{"formula": "ordered FrZn0.5Cd0.5As", "sg": "P-6m2, no. 187", "case": "biaxial ε∥ = +0.5%, (0001) plane", "xc": "r²SCAN+D4+SOC", "energy relative to the unstrained cell [meV/atom]": 0.498, "mean in-plane stress, positive in tension [GPa]": 0.478}
{"formula": "Ba2TlPCl2", "sg": "P-6m2", "case": "+4.5% biaxial strain in the (0001) plane", "xc": "MS2", "energy relative to the unstrained cell [meV/atom]": 23.52, "mean in-plane stress, positive in tension [GPa]": 2.428}